First-principles data

According to DFT (r2SCAN), an O atom (neighbours Ga at 1.93 Å (which has 4 O), Ga at 1.96 Å (4 O), Ga at 2.00 Å (5 O); 1.98 Å from the defect) at an O vacancy (charge +2; the missing O was bonded to 3 Ga; nearest metals Ga at 1.8 Å, Ga at 2.0 Å, Ga at 2.3 Å, Ga at 2.5 Å and Ga at 3.2 Å) in amorphous In-Ga oxide (In:Ga = 1:5) (remark: such values missed their lab check; a learned potential made the glass; includes a lasting rearrangement of the glass) has a ¹⁷O C_Q of 4.85 MHz and an electric-field-gradient (EFG) asymmetry η of 0.85.

At the DFT-PBEsol level, a single In adatom at an A step (with a square microfacet) of Ru(0001) shows an energy change for attachment to the step from the lower terrace, relative to the terrace site of -0.961 eV.

According to transition-state theory on r2SCAN+rVV10, the reaction Al-O + HBr → Al-Br + H-O of one molecule with one Al-O bond in Al2SiO5 (amorphous) (for one 2.09 Å bond chosen for a low-energy transition state, attacked Al bonded to 5 O, leaving O bonded to 1 Si and 2 Al at 92° and 132° to that bond) (remark: not checked against measurements; a learned potential made the glass; may be several orders of magnitude too high; the search is unsure in glasses with a metal; no tunnelling or back reaction) has a log10 of the first-order rate constant in s⁻¹ at 25 °C for a molecule adjacent to the bond of 0.1 and a base-10 logarithm of the per-bond reaction rate in s⁻¹ under equilibrium with the gas phase (p = 1 bar, T = 25 °C) of 0.1.

According to PBEsol on HSE06 geometries, Ni on Ti's site in rutile TiO2 [P42/mnm] (charge -1, spin 1/2, about C2h symmetry, nucleus: Ni with 6 O at 1.91 to 2.05 Å, part of the defect and with the most spin) (remark: transition-metal guests' couplings missed their lab check; the orbital term is left out, and may be large) has a b(⁶¹Ni) (A∥ = a_iso + 2b) of -64.1 MHz.

At the HISS level, a C–Sb defect pair (C_Si–Sb_Si) in diamond cubic Si [Fd-3m] (spin magnetic moments of 1 and 0 μB in charge states 0 and -1, respectively) (remark: from an extrapolated curve; such barriers missed their lab check, and real ones can be far lower) shows a ΔE_b for hole capture, q = -1 (classical, from potential energy curves along the configuration coordinate) of 2.43 eV.

According to r2SCAN+rVV10, the ligand transfer F* + AlCl(CH3)2 → CH3* + AlFCl(CH3), which hands CH3 to a top Sc atom (originally bonded to 5 F; already with 1 CH3 in place of as many F) on ScF3(100) at its fivefold site (1.62 nm² cell) (remark: not checked against measurements) has an adsorption energy E_ads prior to reaction, with negative values for exothermic adsorption of -2.38 eV.

At the r2SCAN + T-matrix and Boltzmann transport level, an interstitial Zn atom in AlSb [F-43m] (charge-neutral) (remark: this method missed its lab check) shows a critical defect concentration for a 10% drop in κ_L at 300 K of 4.1e+18 per cm³ and a critical defect concentration for a 50% drop in κ_L at 300 K of 5.8e+19 per cm³.

At the RPBE//rev-vdW-DF2 level, decomposition of adsorbed (CH3)2NNH2 to adsorbed N(CH3)2 and adsorbed NH2 on Mo(110) with 10.7 preadsorbed O atoms per nm² (slab area 1.12 × 10⁻¹⁴ cm² per cell) (remark: the layer has a lower arrangement that the search missed) shows a transition-state destabilization relative to the clean surface, both energies referenced to the gas (positive = less stable) of 0.55 eV.